vdW-DF2 predicts that a cobalt substitutional on sodium in B1 NaF (sublattice concentration 1/16) (remark: doubtful: it includes the strain energy of another functional's geometry) has a substitution energy E_sub of 4.51 eV. MACE-MPA-0 (machine-learned potential) gives Mo_{Zr} (site 1 of 2) in ordered Hf0.25Zr0.5Ti0.25Si (Pm, monoclinic) (1/8 substitution) a substitution energy E_sub of 1.50 eV. PET-OMat-S (machine-learned potential) predicts that Au_{Zn} in ordered Cd0.5Zn0.5S (R3m, rhombohedral) (1/7 substitution) has a substitution energy E_sub of 2.20 eV. optB88-vdW gives Cl substituting for S in IrSbS (Pmn21) (1 in 8) (remark: doubtful: it includes the strain energy of another functional's geometry) a substitution energy E_sub of 1.28 eV. rVV10 predicts that Si substituting for Ga in calcite-type GaBO3 (R-3c) (1 in 8) (remark: doubtful: it includes the strain energy of another functional's geometry) has a substitution energy E_sub of 0.89 eV. MACE-MPA-0 (machine-learned potential) gives Ta_{Sn} in ordered Sn0.25Si0.25Ge0.5 (P3m1, trigonal) (1/9 substitution) a substitution energy E_sub of 2.17 eV. PBE gives Cu_{Ni} (site 1 of 3) in FeNi5O6 (C2/m, monoclinic) (1/10 substitution) (remark: not the ground state; doubtful) a substitution energy E_sub of -0.06 eV. rev-vdW-DF2 predicts that As_{Se} (next to 3 Mo) in TaMoSe4 (P-6m2, hexagonal) (1/16 substitution) (remark: doubtful: it includes the strain energy of another functional's geometry) has a substitution energy E_sub of 1.46 eV. PBE predicts that Zn_{Ni} in PtNiCu6 (P4/mmm, tetragonal) (1/4 substitution) has a substitution energy E_sub of -0.56 eV. LDA predicts that Sb_{Se} in TiSnS3Se (P3m1, trigonal) (1/4 substitution) (remark: doubtful: it includes the strain energy of another functional's geometry) has a substitution energy E_sub of 1.77 eV. PBE gives Al_{Sn} in Ag6SnSb (Pmm2, orthorhombic) (1/4 substitution) a substitution energy E_sub of -0.05 eV. PET-OMat-S (machine-learned potential) gives Se_{Br} in Be2YN2Br (P-6m2, hexagonal) (1/4 substitution) a substitution energy E_sub of 0.72 eV. PET-MAD-S 1.6 (machine-learned potential) predicts that N_{C} (site 3 of 3) in NbTi3C4 (Pmmm, orthorhombic) (1/16 substitution) has a substitution energy E_sub of -1.82 eV. PBEsol predicts that C substituting for N (site 4 of 4) in Ge3Si3N8 (Imm2) (1 in 16) (remark: doubtful: it includes the strain energy of another functional's geometry) has a substitution energy E_sub of 3.68 eV. r2SCAN+D3(BJ)-ATM predicts that Mo_{V} in sulvanite Cu3VS4 (P-43m, cubic) (1/4 substitution) has a substitution energy E_sub of 2.23 eV. PET-OMat-S (machine-learned potential) gives Cu substituting for Zr in ZrHg3 (Pm-3m) (1 in 8) a substitution energy E_sub of 1.43 eV.